Compound; Case; Method; Remark; Transition-state Bader charge q of the reacting silicon atom [e]; Transition-state Bader charge q of the reacting oxygen atom [e]; Transition-state Bader charge q of the reacting chlorine atom [e]; Transition-state Bader charge q of the reacting nitrogen atom [e]
amorphous SiO2 surface with a coverage of 4.1 OH/nm²; "etch step (*O)SiF3 + HCl(g) + NH3(g) → *OH + NH3(g) + SiClF3(g) (HCl breaking the last Si-O back bond, with NH3 as the proton's relay; once the site has reacted with 2 HF), Si site with initial Si-F bond lengths of 1.56, 1.57 and 1.57 Å and Si-O of 1.60 Å, cleavage of the 1.60 Å bond, 1.45 nm² surface cell"; r2SCAN+rVV10; "one patch of a glass that a learned potential made; one site of one small amorphous model; the saddle covers only a later part of the step; the surface is metastable, as it has a lower form; charges from the smooth valence density"; 3.21; -1.50; -0.75; -1.28